Simulation summary

We ran DFT-r2SCAN on Tl3TeO3F3 (R3) and found that its atomic volume is 19.1 Å3/atom.
When VAl4 (Im-3m) is calculated with MACE-MPA-0 (machine-learned potential), the formation energy is 0.14 eV per atom.